Calculated properties

1. LiAlSi in P4/nmm, type: half-Heusler: the relaxation of a second structure type (PBEsol) change of volume to the half-Heusler form -1.9 %, calculated change of the functional's gap to the half-Heusler form 0.00 eV